Simulation summary

Q: What does DFT-r2SCAN give for Na3LiSn2O6 (C2/m)?
A: The first-neighbor distance r(Li–O) is 2.05 Å, the first-neighbor distance r(Sn–O) is 2.07 Å and the first-neighbor distance r(Na–O) is 2.32 Å.

Q: What does DFT-HSE06 give for monoclinic BiSnF5 (Cm)?
A: The computed energy band gap is 4.4 eV.

Task: estimate the DFT-r2SCAN result for Sr2Ca3Pt4 (P21/c).
Answer: number of electrons in occupied 5d states per Pt atom 9.5 and platinum 5d band centre (filled states only, Fermi level at zero) -2.70 eV

Task: estimate the r2SCAN+U result for SrCaNp2O8 (C2/m).
Answer: absolute local spin moment on Np including SOC 0.93 μ_B

Q: What does DFT-r2SCAN give for Mg3IrPd2Sn3 (P-62m)?
A: The ρλ along the worst axis is 23.7 ×10⁻¹⁶ Ω m².

Q: What does DFT-HSE06 give for monoclinic Rb3CuHg2F9 (C2/m)?
A: The maximum absolute local magnetic moment on Cu (atomic-sphere integration) is 0.82 μ_B.

Q: What does r2SCAN+rVV10 shifted to the HSE06 gap give for trigonal KErMgCl6 (P-31c)?
A: The ordinary index no at 589 nm (E ⊥ c) is 1.68 and the refractive index n in the crystallographic c direction at λ = 589 nm is 1.66.

Q: What does DFT-r2SCAN give for orthorhombic ZrPS (Immm)?
A: The bare plasma frequency ωpl is 1.75 eV, the vF,rms is 3.55 ×10⁵ m/s, the λ × ρ0 is 62.9 ×10⁻¹⁶ Ω m², the min. plasma freq. is 0.81 eV, the maximum plasma frequency is 2.77 eV and the figure of merit ρλ along the optimal transport axis is 27.0 ×10⁻¹⁶ Ω m².

Task: estimate the DFT-r2SCAN result for rhombohedral Hf4AuC2N (R-3m).
Answer: interband contribution to ε2 at 0.5 eV 29, interband contribution to ε2 at 0.75 eV 34, interband contribution to ε2 at 1 eV 29, interband contribution to ε2 at 1.25 eV 30, interband contribution to ε2 at 1.5 eV 23 and interband contribution to ε2 at 2 eV 8.7

Task: estimate the DFT-r2SCAN result for orthorhombic Sc2ZrRu (Immm).
Answer: number of electrons in occupied 3d states per Sc atom 1.9, scandium 3d band centre (filled states only, Fermi level at zero) -1.37 eV, number of electrons in occupied 4d states per Zr atom 3.0, zirconium 4d band centre (filled states only, Fermi level at zero) -1.62 eV, number of electrons in occupied 4d states per Ru atom 7.5 and ruthenium 4d band centre (filled states only, Fermi level at zero) -2.28 eV

Q: What does DFT-r2SCAN give for cubic Y12Rh6Bi (Im-3)?
A: The mean atomic volume is 26 Å^3/atom.

Q: What does r2SCAN+rVV10 give for BeB2H6 (Ibam)?
A: The electron effective mass along c is 0.45 m_0, the effective electron mass in the a direction is 0.69 m_0 and the electron mass parallel to the b-axis is 30 m_0.

Task: estimate the DFT-r2SCAN result for tetragonal Sr3ZnON2 (P4/mmm).
Answer: computed derivative of the smallest direct gap with respect to ln V -2.22 eV and incompressibility K 77.3 GPa

Q: What does r2SCAN shifted to the HSE06 gap give for hexagonal CmHPo (P-6m2)?
A: The static index of refraction (electronic only) is 3.18, the electronic contribution to the dielectric constant is 10.1, the real part of the complex refractive index at 589 nm is 3.68, the long-wavelength refractive-index anisotropy is 0.204, the birefringence (λ = 589 nm) is 0.231 and the photon energy at which the direct absorption coefficient reaches 1 μm⁻¹ is 2.35 eV.

Task: estimate the r2SCAN+U result for Ba2FeSnO6 (P4/mmm).
Answer: mean atomic volume 13 Å^3/atom

Q: What does DFT-r2SCAN give for rhombohedral LaTa2Fe9 (R-3m)?
A: The total DOS at the Fermi energy calculated with SOC is 0.67 per eV per atom and the spin-orbit-corrected cohesive energy E_coh is 4.99 eV/atom.